DFT results

unsupported 8-cation-layer (111) slab cleaved from ferroelectric o-HfO2 (Pca21), c-axis polarization, substitution of 2 F for one O on both sides of the slab (4 per side, cell area 45 Å²) by PBEsol on r2SCAN+rVV10 geometries (remark: not checked against measurements) -> energy of the crystal that it was cut from relative to the bulk monoclinic (P21/c) phase 60.0 meV per cation, vacuum level at the polarization's positive face minus that at its negative face -2.13 eV